First-principles data

compound  system  functional  remark  result
SiH3(NEt2) adsorbed on Ru(0001), with a full layer of H in fcc hollows  coverage 0.99 per nm², intact  r²SCAN+rVV10  -  net Bader charge on the adsorbate 0.28 e; work function change on adsorption -1.05 eV
Si2H6 on F-precovered Mo(110) (7.1 F/nm²)  1.12 nm² cell  rev-vdW-DF2  the layer rearranges into a higher form than its reference, and a lower one may exist; an adsorbate has partly split; an adsorbed state may be short-lived; it may split as it lands  net Bader charge on the adsorbate -0.58 e; work function change on adsorption -0.29 eV; highest harmonic wavenumber of the adsorbate 2151 cm-1
GeH4 on bare low-quartz SiO2(0001) with siloxane bridges  coverage 0.70 per nm², intact  r²SCAN+rVV10  -  net Bader charge on the adsorbate 0.01 e; vacuum level shift on adsorption 0.02 eV
CH3C(O)2CHC(CH3)O adsorbed on Ir(111)  -  rev-vdW-DF2  -  net Bader charge on the adsorbate -0.95 e; work function change on adsorption (one adsorbate per 1.03 nm²) -1.02 eV; highest harmonic wavenumber of the adsorbate 3062 cm-1